Calculated properties

- Ag$_3$GaY$_4$ (No. 166), neutral missing yttrium atom (v$_\text{Y}$) (next to 7 Ag and 1 Ga), calculated in a cell of 32 atoms: DFT-HSE06 DOS within ~0.4 eV of E$_F$ 0.572 states/eV per atom
- In$_3$La$_3$Pt$_2$ (No. 189): DFT-PBEsol incompressibility 77 GPa
- johachidolite AlB$_3$CaO$_7$, germanium dopant on an aluminum site (Ge$_\text{Al}$), 1 in every 4 substituted: DFT-HSE06 a 7.957 angstrom, b 11.75 angstrom, unit-cell parameter c 4.425 angstrom, avg. dopant–NN distance (6 neighbors) 2.048 angstrom, ΔV/V (per-atom volumes) 1.868 %
- ordered CuSn$_{0.5}$Ge$_{0.5}$O$_3$ (No. 25): r²SCAN+D3(BJ) crystal density 5.798 g/cc, mean nearest-neighbour (NN) spacing 1.882 angstrom, a 3.077 angstrom, b 7.778 angstrom, unit-cell parameter c 4.959 angstrom, mean interatomic distance between germanium and its 4 nearest neighbouring atoms 1.782 angstrom
- Si$_2$TaZr$_2$ (No. 127): AM05 formation energy from the elements -0.93 eV per atom
- LiNbO3-type MgTiO3 (R3c): vdW-DF3-opt1 effective mass of electrons 1.85 m_0
- NiAs-type ScTe, boron dopant on a tellurium site (B$_\text{Te}$), x_B = 5.56%: DFT-HSE06 DOS within ~0.4 eV of E$_F$ 0.488 states/eV per atom
- CaCu$_2$Ge$_2$Sc(11$\bar{2}$0) slab (No. 164), film thickness 6.3 Å: DFT-HSE06 DOS within ~0.2 eV of E$_F$ 0.466 states/eV per atom